compound & space group & case & theory & remark & result \\
\hline
bare, unpassivated (1-102) surface of the α polymorph of Al$_{2}$O$_{3}$ & - & C atom (bonded to 3 H and O) of intact adsorbed MeOH, coverage 0.82 per nm² & PBEsol ΔSCF on r²SCAN+rVV10 geometries & not checked against measurements & C 1s core-level shift (CLS) with respect to carbon bonded to 3 H and one O in the free methanol molecule -0.51 eV \\
diamond cubic Si & Fd-3m & Ge on Si's site next to interstitial F, net spin 1 μB at charge 0 and 0 μB at charge -1, in a metastable form at charge -1 & HSE06 & one charge is never the lowest (negative U); it has rearranged away from the named sites; the pair isn't bound at some charges; one charge would lose its carrier to a band; from an extrapolated curve; such barriers missed their lab check, and real ones can be far lower & classical hole-capture energy barrier from the crossing of the configuration-coordinate curves, initial charge -1 1.78 eV \\
the gas-phase protolysis InCl2F + HF → InClF2 + HCl & - & - & collision-limit rate theory on ωB97M-V//ωB97X-D3(BJ) & this method missed its lab check on rates; no saddle was found, and the real rate may be far lower & log10 P$_{rxn}$ per collision (upper limit, 100 °C, high-P limit) -7.7; log10 P$_{rxn}$ per collision (upper limit, 200 °C, high-P limit) -6.1; log10 P$_{rxn}$ per collision (upper limit, 300 °C, high-P limit) -5.0; log10 P$_{rxn}$ per collision (upper limit, 400 °C, high-P limit) -4.2 \\
low-density non-crystalline InGaZnO$_{4}$ (mass density 5.24 g/cm³) & - & In atom (bonded to 5 O; 3.28 Å from the defect) at an O vacancy holding one H (charge -1; as H on metal; the missing O was bonded to 1 In, 1 Ga and 1 Zn; nearest metals Ga at 1.5 Å, Zn at 1.7 Å, In at 2.3 Å, Zn at 3.0 Å and Zn at 3.3 Å) & HSE06 on r²SCAN geometries & such values missed their lab check, which had only other elements; a learned potential made the glass; it may ionize in a larger cell; metals trap two of the electrons, and in HSE06 such forms are almost never as stable as charge +1 & ¹¹⁵In nuclear quadrupole coupling constant (C_Q) -164 MHz \\